* dehydrated dioptase (copper(II) metasilicate), Cu diffusion via vacancies, ion charge: 2, path: the easiest: r²SCAN on a learned potential's paths migration barrier 1.70 eV
* As2 Ba1 O1 Ti2 (P4/mmm): r²SCAN net magnetic moment 0.0 μB/atom